Q: What does PBE give for Sc₂GaPO₇ [Cm, No. 8] (remark: doubtful: it includes the strain energy of another functional's geometry)?
A: The ΔE_mix vs. R3m Ga₃PO₇ and R3m Sc₃PO₇ is 4.474 meV per atom.